First-principles data

* willemite-II silicon nitride, (001)-plane biaxial strain: +2%: GFN1-xTB (tight binding) m$_e$* 0.74 m_e; vs measured: Si3N4 (amorphous): electron mass 0.5 m_e (film, approximate value)
* Cd2 O4 Sn1 Zn1 in Pmm2, orthorhombic: PBE+D3 m$_e$* 0.70 m_e
* Li2 Nb1 O6 Ta1 in R3, rhombohedral, +1.6% axial strain in the [0001] direction: PBEsol (remark: doubtful) m$_e$* 1.35 m_e
* CaLa2S4 in I-42d, +2% biaxial strain in the (001) plane: r2SCAN (remark: doubtful: the result may have an error that comes from the set-up or the analysis) m$_e$* 0.77 m_e
* Ca5 Cd1 O6 in Cm, monoclinic: PBEsol m$_e$* 0.42 m_e
* nitratine (NaNO3) in R-3c, at 8 GPa: LDA (remark: doubtful) m$_e$* 2.77 m_e
* Ti2Si3C5 in P3m1: PBEsol (remark: doubtful) m$_e$* 0.90 m_e
* Sr2HfZrO6 in P4/m, on the lattice of Sr2HfTiO6: PBE+U m$_e$* 0.48 m_e
* Mo2 S3 Te1 in P3m1, trigonal, (0001)-plane biaxial strain: -1.5%: r2SCAN+D3(BJ) m$_e$* 0.61 m_e
* Sr2ZrPbO6 in C2/m: LDA m$_e$* 0.38 m_e
* Al2 Bi1 La1 O6 in I$\bar{4}$2m, tetragonal: WC m$_e$* 0.30 m_e
* Hf2 N2 S1 in P$\bar{3}$m1, trigonal: r2SCAN m$_e$* 0.44 m_e
* scandium aluminate in R3c, rhombohedral: LDA (remark: doubtful) m$_e$* 2.80 m_e
* Ca1 P2 Zn2 in P$\bar{3}$m1, trigonal, (0001)-plane biaxial strain: -2%: LDA (remark: doubtful) m$_e$* 0.33 m_e
* Ba2TiSi2O8 in P4bm, +3% biaxial strain in the (001) plane: PBE (remark: doubtful) m$_e$* 3.12 m_e
* Sb1 Sc1 Se2 Te1 in R3m, rhombohedral: optB88-vdW m$_e$* 0.56 m_e
* C2 Ge1 Sn1 in Cm, monoclinic, (001)-plane biaxial strain: +1%: PBEsol m$_e$* 0.20 m_e
* B1 Cl1 Hf1 N2 in I$\bar{4}$m2, tetragonal: vdW-DF-cx m$_e$* 1.22 m_e
* Ge1 Sc2 Te4 in R$\bar{3}$m, rhombohedral: rVV10 m$_e$* 1.26 m_e
* Ga7 Te10 in R32, rhombohedral, under 4 GPa pressure: PBEsol m$_e$* 0.29 m_e
* K1 Na5 S6 in Amm2, orthorhombic: LDA m$_e$* 0.34 m_e
* In1 N6 Y5 in C2/m, monoclinic: PBEsol m$_e$* 0.25 m_e
* rock-salt lithium bromide in Fm$\bar{3}$m, cubic, under 1 GPa pressure: r2SCAN m$_e$* 0.37 m_e
* Mg3ZnO4 in Pm-3m, +0.75% shear strain between [001] and [110]: WC m$_e$* 0.28 m_e